Simulation summary

- monoclinic AuSb3Si2 (Cc, No. 9): r2SCAN elastic shear modulus 28 GPa, modulus of elasticity 72 GPa
- trigonal Ba2KMo2O9V (P-3m1, No. 164): SCAN formation energy per atom -2.7 eV/atom
- tetragonal BeO4Se (I-4, No. 82): DD-RSH-CAM with spin-orbit coupling theoretical energy by which the lowest direct gap exceeds the band gap with the DD-RSH-CAM functional 0.39 eV
- rhombohedral B2NSc2 (R-3m, No. 166): r2SCAN ρ 3.94 g/cm3, formation energy ΔEcp relative to the most competing phases 45 meV atom⁻¹, cohesive energy per atom 6.40 eV/atom, DOS(EF) 0.24 per eV per atom